Computed values

1. Hf3Al3C5 (space group P63/mmc), interstitial N: r2SCAN effective volume of one added nitrogen atom 10.0 Å^3, total magnetic moment of the cell with one extra N atom relative to the pristine cell 0.00 μ_B
2. Zr2TaC3 (space group I4/mmm), interstitial N: r2SCAN effective volume of one added nitrogen atom 11.4 Å^3, total magnetic moment of the cell with one extra N atom relative to the pristine cell 0.00 μ_B
3. MgRuO4 (space group P2/c, #13), N at an interstitial site: r2SCAN effective volume of one added nitrogen atom 16.1 Å^3, total magnetic moment of the cell with one extra N atom relative to the pristine cell 0.87 μ_B
4. Ba2LaO3 (space group Immm, #71), N at an interstitial site: r2SCAN effective volume of one added nitrogen atom 31.6 Å^3, total magnetic moment of the cell with one extra N atom relative to the pristine cell 0.00 μ_B